Calculated properties

Ca3PtGa3Sn2 in P31m, trigonal, Bi on the Sn site (Bi_Sn), 1 out of 6 by DFT-r2SCAN => substitutional energy -0.4 eV
NiZn2O4 in Imma, orthorhombic, Cd on the Zn site (Cd_Zn) (6-fold site), 1 out of 8 by DFT-r2SCAN => substitutional energy 1.7 eV
W2Cr2CN3 in P-6m2 by PET-OMat-S (machine-learned potential) => C44 146.2 GPa, Hill-averaged Poisson ratio 0.262
Hg2Mg7ZnSe2Te8 in Cm, monoclinic by PET-OMat-S (machine-learned potential) => atomic volume 33 A^3/atom